Relaxed structures from a DFT study of interstitial Mo at the perfect screw dislocation in Si (Fd-3m)

They can include metastable forms and reference structures, such as a clean host or a free molecule. Learned potentials proposed many of the starting structures, and made any amorphous part.

The defect in the dipole's cell (MoSi576), relaxed in r2SCAN:
577
Lattice="20.3435 -18.8596 1.9249 19.8426 18.8596 -1.9245 0 0 15.3992" pbc="T T T"
Si 28.879 9.838 -0.938
Si 13.285 8.958 -0.697
Si 26.646 9.091 -0.723
Si 13.279 6.604 -0.629
Si 15.506 9.76 -0.566
Si 24.409 13.017 -0.575
Si 17.764 5.871 -0.461
Si 24.427 5.932 -0.517
Si 19.972 9.038 -0.494
Si 22.192 9.848 -0.532
Si 15.511 12.115 -0.546
Si 22.187 12.206 -0.486
Si 17.725 12.929 -0.455
Si 19.981 6.681 -0.445
Si 22.223 2.765 -0.279
Si 17.795 3.518 -0.316
Si 17.709 15.284 -0.33
Si 19.918 16.103 -0.303
Si 19.863 18.455 -0.059
Si 26.671 -0.379 0.042
Si 15.747 0.362 -0.023
Si 22.281 0.413 -0.039
Si 39.072 0.387 -0.003
Si 13.58 -0.452 0.052
Si 5.597 0.443 0.075
Si 28.789 0.534 0.301
Si 24.643 -3.51 0.402
Si 13.51 -2.81 0.361
Si 5.482 2.787 0.354
Si 34.52 3.476 0.385
Si 32.3 2.666 0.519
Si 11.322 -3.697 0.645
Si 26.864 -2.706 0.551
Si 7.715 3.507 0.605
Si 11.307 -6.016 0.721
Si 7.707 5.881 0.702
Si 29.146 -6.678 0.838
Si 30.003 6.691 0.867
Si 30.015 9.046 0.934
Si 9.922 6.648 1.048
Si 9.923 9.011 0.969
Si 9.051 -6.667 1.051
Si 31.369 -5.925 1.171
Si 27.755 6.015 1.182
Si 12.161 9.748 1.185
Si 25.537 9.867 1.245
Si 31.372 -3.559 1.261
Si 27.739 3.694 1.273
Si 14.409 5.841 1.345
Si 25.54 12.228 1.302
Si 6.762 -2.66 1.377
Si 12.205 2.677 1.35
Si 16.632 6.64 1.437
Si 23.318 6.711 1.419
Si 16.626 8.995 1.381
Si 23.314 9.07 1.378
Si 18.845 9.804 1.43
Si 14.391 12.882 1.364
Si 4.542 -3.481 1.496
Si 33.595 -2.804 1.501
Si 14.427 3.484 1.494
Si 21.101 5.903 1.49
Si 18.838 12.16 1.468
Si 21.054 12.97 1.462
Si 10.289 -0.546 1.603
Si 18.915 2.733 1.648
Si 25.56 2.797 1.554
Si 21.123 3.547 1.634
Si 21.027 15.323 1.599
Si 33.519 -0.453 1.786
Si 23.348 -0.382 1.937
Si 2.205 0.418 1.897
Si 12.41 0.354 1.885
Si 19.004 0.384 1.923
Si 25.512 0.439 1.878
Si 35.732 0.36 1.898
Si 16.794 -0.432 1.965
Si 6.674 -0.336 2.025
Si 19.148 -16.121 2.169
Si 21.36 -15.306 2.194
Si 21.283 -3.541 2.214
Si 16.838 -2.785 2.191
Si 21.341 -12.951 2.328
Si 19.089 -6.701 2.339
Si 14.625 -3.588 2.292
Si 23.494 -2.725 2.264
Si 35.658 2.703 2.256
Si 4.355 3.576 2.28
Si 16.877 -12.219 2.371
Si 23.56 -12.15 2.405
Si 16.873 -9.861 2.423
Si 23.561 -9.792 2.439
Si 19.095 -9.057 2.38
Si 14.634 -5.943 2.421
Si 21.308 -5.895 2.35
Si 14.654 -13.021 2.465
Si 25.789 -6.633 2.514
Si 10.156 -2.769 2.512
Si 12.411 -9.086 2.626
Si 25.782 -8.988 2.576
Si 12.418 -6.738 2.632
Si 28.041 -3.503 2.585
Si 31.158 3.49 2.562
Si 28.026 -5.87 2.701
Si 8.81 2.868 2.654
Si 31.15 5.856 2.706
Si 28.813 0.568 2.801
Si 8.71 0.562 2.929
Si 28.89 9.84 2.912
Si 7.932 -5.855 3.042
Si 11.056 5.846 3.042
Si 32.513 -6.764 3.097
Si 28.913 2.875 3.094
Si 26.656 9.093 3.146
Si 7.946 -3.488 3.156
Si 30.261 -2.799 3.184
Si 11.059 3.481 3.182
Si 13.282 6.629 3.229
Si 26.654 6.741 3.16
Si 13.276 8.99 3.163
Si 24.439 5.935 3.34
Si 15.505 9.768 3.29
Si 22.187 9.842 3.315
Si 15.5 12.121 3.312
Si 24.405 13.006 3.266
Si 34.735 -3.631 3.395
Si 17.755 5.866 3.388
Si 19.973 6.677 3.401
Si 19.968 9.033 3.354
Si 22.185 12.199 3.361
Si 17.715 12.935 3.4
Si 36.935 -2.794 3.533
Si 3.393 -2.715 3.479
Si 15.565 2.696 3.478
Si 17.78 3.51 3.532
Si 24.459 3.579 3.48
Si 17.692 15.292 3.53
Si 22.252 2.767 3.577
Si 19.902 16.106 3.558
Si 26.794 -0.329 3.747
Si 3.238 -0.375 3.818
Si 36.908 -0.439 3.763
Si 15.613 0.355 3.835
Si 32.522 0.352 3.811
Si 39.103 0.382 3.82
Si 19.826 18.456 3.828
Si 13.386 -0.459 3.933
Si 20.136 -0.4 3.878
Si 5.404 0.439 3.897
Si 22.336 0.419 3.866
Si 30.409 -0.58 4.049
Si 22.488 -16.092 4.094
Si 18.03 -15.344 4.132
Si 17.962 -3.567 4.13
Si 20.176 -2.752 4.113
Si 24.648 -3.486 4.247
Si 13.494 -2.803 4.21
Si 5.466 2.797 4.207
Si 34.52 3.482 4.245
Si 18.004 -12.988 4.274
Si 24.681 -12.931 4.333
Si 20.224 -12.179 4.265
Si 20.22 -9.822 4.307
Si 22.442 -9.017 4.35
Si 15.759 -6.724 4.333
Si 22.441 -6.658 4.299
Si 17.979 -5.922 4.259
Si 13.537 -12.238 4.437
Si 15.758 -9.081 4.365
Si 24.664 -5.849 4.395
Si 26.867 -2.663 4.367
Si 32.302 2.682 4.389
Si 26.905 -12.153 4.505
Si 13.539 -9.885 4.503
Si 26.907 -9.798 4.518
Si 11.261 -3.522 4.459
Si 7.652 3.684 4.493
Si 11.267 -5.896 4.556
Si 7.665 6.002 4.568
Si 29.145 -6.691 4.691
Si 30.026 6.656 4.704
Si 29.136 -9.049 4.764
Si 9.925 9.021 4.82
Si 30.022 9.021 4.772
Si 9.05 -6.657 4.907
Si 9.918 6.663 4.894
Si 31.399 -6.034 5.003
Si 27.8 5.917 5.028
Si 31.411 -3.717 5.066
Si 27.815 3.558 5.118
Si 12.155 9.771 5.063
Si 25.526 9.882 5.092
Si 6.771 -2.688 5.197
Si 12.213 2.648 5.228
Si 14.408 5.829 5.193
Si 16.626 8.994 5.232
Si 23.309 9.072 5.226
Si 25.529 12.235 5.155
Si 14.383 12.889 5.232
Si 4.549 -3.497 5.336
Si 33.619 -2.879 5.309
Si 14.433 3.467 5.348
Si 21.096 5.907 5.335
Si 16.63 6.636 5.289
Si 23.311 6.716 5.262
Si 18.847 9.803 5.279
Si 18.842 12.16 5.315
Si 21.061 12.972 5.309
Si 25.603 2.794 5.399
Si 21.038 15.328 5.444
Si 8.692 0.533 5.451
Si 18.912 2.735 5.49
Si 21.122 3.552 5.472
Si 33.729 -0.547 5.573
Si 6.571 -0.366 5.73
Si 35.85 0.349 5.734
Si 18.982 0.384 5.739
Si 25.799 0.459 5.742
Si 16.79 -0.435 5.762
Si 23.545 -0.359 5.799
Si 2.19 0.414 5.805
Si 12.305 0.324 5.878
Si 19.161 -16.128 6.019
Si 21.371 -15.315 6.043
Si 16.831 -2.785 6.029
Si 14.62 -3.593 6.136
Si 21.31 -3.522 6.069
Si 23.532 -2.705 6.125
Si 35.662 2.687 6.104
Si 4.349 3.573 6.139
Si 21.347 -12.959 6.179
Si 16.88 -12.212 6.225
Si 19.101 -9.048 6.233
Si 19.101 -6.691 6.193
Si 21.323 -5.88 6.203
Si 14.66 -13.018 6.324
Si 23.567 -12.155 6.257
Si 16.879 -9.854 6.276
Si 23.562 -9.799 6.289
Si 14.635 -5.947 6.261
Si 12.409 -9.084 6.447
Si 25.789 -9.017 6.421
Si 12.41 -6.727 6.433
Si 25.787 -6.655 6.357
Si 28.014 -3.501 6.406
Si 8.819 2.755 6.36
Si 31.156 3.48 6.442
Si 28.008 -5.868 6.543
Si 10.166 -2.879 6.505
Si 30.383 -0.582 6.512
Si 31.155 5.847 6.566
Si 28.883 9.835 6.74
Si 10.27 -0.575 6.781
Si 7.914 -5.849 6.894
Si 30.257 -2.871 6.896
Si 11.039 5.843 6.885
Si 32.497 -6.734 6.995
Si 7.915 -3.487 7.031
Si 28.941 2.816 7.033
Si 11.028 3.476 7.005
Si 26.648 6.736 6.961
Si 13.281 8.962 7.005
Si 26.653 9.084 6.97
Si 13.277 6.607 7.073
Si 15.503 9.764 7.142
Si 24.41 13.015 7.125
Si 17.763 5.874 7.239
Si 24.435 5.935 7.173
Si 19.972 9.038 7.206
Si 22.192 9.847 7.167
Si 15.504 12.12 7.165
Si 22.187 12.205 7.214
Si 17.721 12.928 7.248
Si 34.709 -3.625 7.262
Si 3.412 -2.717 7.321
Si 15.583 2.703 7.334
Si 24.458 3.581 7.308
Si 19.98 6.682 7.253
Si 36.91 -2.794 7.4
Si 32.449 0.223 7.373
Si 22.248 2.769 7.412
Si 17.794 3.52 7.383
Si 17.7 15.283 7.372
Si 19.91 16.103 7.4
Si 22.313 0.415 7.645
Si 19.847 18.454 7.645
Si 13.575 -0.452 7.75
Si 3.37 -0.374 7.676
Si 20.102 -0.402 7.69
Si 36.847 -0.444 7.675
Si 15.742 0.363 7.673
Si 39.042 0.379 7.707
Si 26.901 -0.288 7.806
Si 5.594 0.444 7.778
Si 22.479 -16.092 7.96
Si 18.029 -15.349 7.978
Si 17.952 -3.563 7.974
Si 20.165 -2.752 7.952
Si 29.096 0.676 8.002
Si 18.005 -12.993 8.123
Si 20.224 -12.18 8.112
Si 22.451 -6.652 8.15
Si 17.97 -5.919 8.106
Si 24.686 -3.475 8.102
Si 13.508 -2.81 8.059
Si 5.481 2.787 8.056
Si 34.463 3.41 8.08
Si 24.683 -12.932 8.193
Si 20.223 -9.823 8.156
Si 15.754 -9.079 8.215
Si 22.446 -9.013 8.198
Si 15.751 -6.722 8.184
Si 24.678 -5.843 8.243
Si 32.289 2.431 8.152
Si 13.53 -12.221 8.288
Si 13.528 -9.859 8.35
Si 11.322 -3.698 8.344
Si 26.917 -2.653 8.253
Si 7.714 3.508 8.306
Si 26.899 -12.132 8.404
Si 26.903 -9.782 8.396
Si 11.307 -6.016 8.418
Si 7.707 5.883 8.402
Si 29.138 -6.676 8.534
Si 29.985 6.704 8.518
Si 29.139 -9.039 8.615
Si 30.01 9.056 8.616
Si 9.052 -6.67 8.741
Si 9.922 6.65 8.748
Si 9.922 9.014 8.668
Si 31.348 -5.902 8.87
Si 27.765 3.686 8.935
Si 27.749 6.008 8.876
Si 12.158 9.76 8.884
Si 25.542 9.857 8.942
Si 31.33 -3.526 8.958
Si 12.205 2.677 9.05
Si 14.409 5.841 9.043
Si 25.543 12.221 9
Si 6.763 -2.659 9.076
Si 16.632 6.641 9.138
Si 23.321 6.711 9.11
Si 16.626 8.997 9.084
Si 23.316 9.068 9.075
Si 18.846 9.803 9.129
Si 14.379 12.904 9.075
Si 4.544 -3.482 9.197
Si 33.573 -2.854 9.179
Si 25.575 2.815 9.244
Si 14.426 3.484 9.192
Si 21.104 5.903 9.185
Si 18.838 12.159 9.167
Si 21.055 12.968 9.161
Si 10.289 -0.547 9.302
Si 18.92 2.733 9.341
Si 21.13 3.547 9.321
Si 21.028 15.322 9.296
Si 33.421 -0.529 9.415
Si 25.546 0.455 9.543
Si 23.374 -0.378 9.62
Si 35.644 0.345 9.6
Si 2.193 0.417 9.6
Si 12.409 0.354 9.584
Si 19 0.383 9.607
Si 16.791 -0.432 9.656
Si 6.677 -0.335 9.724
Si 19.139 -16.128 9.879
Si 21.353 -15.31 9.9
Si 21.288 -3.539 9.909
Si 16.838 -2.785 9.886
Si 21.338 -12.955 10.031
Si 19.089 -6.706 10.037
Si 21.309 -5.896 10.048
Si 14.624 -3.587 9.99
Si 23.502 -2.723 9.956
Si 35.613 2.688 9.959
Si 4.354 3.575 9.981
Si 16.858 -12.243 10.072
Si 23.558 -12.15 10.106
Si 16.865 -9.878 10.122
Si 23.562 -9.792 10.139
Si 19.089 -9.065 10.08
Si 14.633 -5.942 10.119
Mo 30.867 1.336 10.103
Si 14.631 -13.069 10.157
Si 25.792 -6.628 10.214
Si 10.156 -2.77 10.211
Si 12.411 -9.086 10.321
Si 25.782 -8.985 10.276
Si 12.417 -6.738 10.33
Si 28.038 -3.497 10.283
Si 28.03 -5.867 10.404
Si 8.812 2.868 10.353
Si 31.109 5.995 10.408
Si 31.003 3.689 10.488
Si 8.712 0.563 10.628
Si 28.885 9.841 10.605
Si 7.933 -5.859 10.735
Si 11.057 5.847 10.741
Si 32.504 -6.748 10.793
Si 26.656 9.083 10.848
Si 7.947 -3.491 10.852
Si 30.24 -2.771 10.927
Si 28.716 0.553 10.861
Si 28.808 2.937 10.888
Si 11.061 3.481 10.882
Si 13.283 6.63 10.926
Si 26.652 6.726 10.863
Si 13.277 8.992 10.857
Si 24.432 5.939 11.037
Si 15.503 9.776 10.991
Si 22.19 9.84 11.013
Si 15.498 12.133 11.014
Si 24.408 13.003 10.963
Si 34.712 -3.6 11.111
Si 17.758 5.863 11.085
Si 19.976 6.675 11.098
Si 19.97 9.031 11.053
Si 22.187 12.197 11.059
Si 17.717 12.937 11.098
Si 36.922 -2.792 11.235
Si 3.394 -2.716 11.177
Si 15.567 2.695 11.174
Si 17.784 3.508 11.227
Si 24.454 3.584 11.169
Si 17.695 15.293 11.225
Si 22.247 2.769 11.269
Si 19.905 16.107 11.253
Si 3.241 -0.376 11.514
Si 26.669 -0.388 11.481
Si 36.861 -0.439 11.457
Si 32.519 0.284 11.525
Si 15.614 0.354 11.53
Si 22.31 0.417 11.532
Si 39.07 0.381 11.519
Si 19.829 18.457 11.514
Si 13.387 -0.459 11.631
Si 20.117 -0.403 11.559
Si 5.406 0.439 11.594
Si 22.486 -16.094 11.796
Si 17.998 -15.36 11.838
Si 17.957 -3.57 11.826
Si 20.17 -2.755 11.805
Si 24.626 -3.502 11.949
Si 13.494 -2.803 11.908
Si 5.469 2.796 11.906
Si 34.449 3.459 11.94
Si 17.988 -13.003 11.975
Si 24.682 -12.931 12.032
Si 20.211 -12.19 11.965
Si 20.211 -9.832 12.007
Si 22.435 -9.026 12.049
Si 15.756 -6.727 12.031
Si 22.432 -6.667 11.999
Si 17.975 -5.926 11.956
Si 30.368 -0.622 11.998
Si 13.54 -12.24 12.129
Si 15.754 -9.085 12.062
Si 24.655 -5.863 12.096
Si 26.849 -2.708 12.079
Si 26.906 -12.151 12.204
Si 13.534 -9.884 12.201
Si 26.909 -9.796 12.217
Si 11.261 -3.523 12.158
Si 32.199 2.676 12.178
Si 7.655 3.684 12.192
Si 11.266 -5.897 12.255
Si 7.667 6.003 12.267
Si 29.149 -6.688 12.391
Si 29.988 6.696 12.43
Si 29.139 -9.046 12.464
Si 9.929 9.022 12.519
Si 30.003 9.05 12.484
Si 9.047 -6.657 12.603
Si 9.92 6.664 12.593
Si 31.402 -6.024 12.709
Si 31.418 -3.703 12.782
Si 27.776 5.904 12.755
Si 12.161 9.768 12.759
Si 25.526 9.881 12.792
Si 6.773 -2.692 12.896
Si 12.216 2.647 12.927
Si 27.746 3.528 12.918
Si 14.409 5.827 12.89
Si 16.629 8.99 12.927
Si 23.309 9.071 12.928
Si 25.529 12.234 12.855
Si 14.384 12.914 12.933
Si 4.552 -3.499 13.033
Si 33.602 -2.814 13.039
Si 14.436 3.466 13.046
Si 21.095 5.906 13.035
Si 16.633 6.633 12.986
Si 23.31 6.715 12.965
Si 18.849 9.802 12.976
Si 18.845 12.159 13.012
Si 21.064 12.971 13.007
Si 8.694 0.532 13.149
Si 25.536 2.783 13.119
Si 21.042 15.328 13.14
Si 18.91 2.733 13.187
Si 21.119 3.551 13.17
Si 6.574 -0.368 13.427
Si 33.694 -0.448 13.378
Si 18.98 0.382 13.433
Si 25.65 0.44 13.426
Si 16.788 -0.436 13.459
Si 23.438 -0.382 13.483
Si 2.193 0.416 13.495
Si 35.854 0.369 13.452
Si 12.309 0.323 13.578
Si 19.15 -16.129 13.717
Si 21.364 -15.317 13.742
Si 16.83 -2.786 13.727
Si 14.619 -3.594 13.834
Si 21.286 -3.538 13.767
Si 23.5 -2.725 13.822
Si 35.649 2.705 13.79
Si 4.352 3.573 13.835
Si 21.344 -12.962 13.876
Si 16.859 -12.227 13.922
Si 19.089 -9.06 13.932
Si 19.088 -6.702 13.892
Si 21.308 -5.894 13.902
Si 14.632 -13.038 14.025
Si 23.565 -12.158 13.955
Si 16.865 -9.866 13.974
Si 23.561 -9.802 13.988
Si 14.632 -5.949 13.96
Si 12.401 -9.086 14.148
Si 25.789 -9.02 14.12
Si 12.407 -6.728 14.133
Si 25.785 -6.658 14.058
Si 28.014 -3.507 14.12
Si 8.821 2.754 14.059
Si 28.012 -5.875 14.246
Si 10.166 -2.88 14.205
Si 31.077 3.51 14.172
Si 31.117 5.873 14.28
Si 30.423 -0.586 14.444
Si 10.272 -0.575 14.48
Si 7.915 -5.854 14.596
Si 30.27 -2.902 14.636
Si 11.04 5.843 14.584
Si 32.509 -6.739 14.69
Si 7.916 -3.49 14.732
Si 11.03 3.475 14.704
Si 26.636 6.743 14.678
Si 28.894 2.76 14.817
Si 34.714 -3.586 14.972
Si 3.415 -2.717 15.017
Si 15.584 2.703 15.035
Si 24.427 3.576 15.032
Si 36.926 -2.786 15.095
Si 32.446 0.35 15.258
Si 3.373 -0.374 15.369
Si 20.08 -0.407 15.397
Si 36.889 -0.436 15.368
Si 22.482 -16.091 15.654
Si 18.023 -15.34 15.673
Si 17.944 -3.567 15.675
Si 20.156 -2.757 15.655
Si 18.002 -12.987 15.819
Si 20.222 -12.182 15.808
Si 22.435 -6.667 15.849
Si 17.965 -5.924 15.806
Si 24.684 -12.931 15.891
Si 20.217 -9.827 15.854
Si 15.747 -9.084 15.915
Si 22.439 -9.023 15.896
Si 15.745 -6.726 15.883
Si 24.659 -5.868 15.943
Si 13.512 -12.231 15.991
Si 26.9 -12.133 16.102
Si 13.518 -9.866 16.05
Si 26.906 -9.782 16.095
Si 29.142 -9.041 16.315
